Calculations on B on Al's site next to C on N's site in wurtzite AlN (space group P63mc) (charge +2, spin 1/2, about Cs symmetry, nucleus: N with 1 B at 1.51 Å and 3 Al at 1.92 to 2.00 Å, 2.57 Å from the atom with the most spin, mean of 2 alike) with HSE yield a ¹⁴N principal hyperfine coupling constant (smallest in magnitude) of 4.10 MHz, a nitrogen-14 hyperfine interaction tensor eigenvalue with the middle absolute value of 4.16 MHz, a ¹⁴N hyperfine A-tensor eigenvalue with the largest absolute value of 8.43 MHz and a core contribution to A_iso(¹⁴N) of -1.22 MHz.

With HSE, we obtain for a Hg dopant on a Ga site (Hg_Ga) in α-GaN (charge +1, spin 1, about Cs symmetry, nucleus: N with 3 Ga at 1.95 to 1.96 Å and 1 Hg at 2.29 Å, with the most spin, mean of 2 alike) a ¹⁴N principal hyperfine coupling constant (smallest in magnitude) of -2.35 MHz, a nitrogen-14 hyperfine interaction tensor eigenvalue with the middle absolute value of -3.51 MHz, a ¹⁴N hyperfine A-tensor eigenvalue with the largest absolute value of 36.5 MHz and a core contribution to A_iso(¹⁴N) of -14.0 MHz.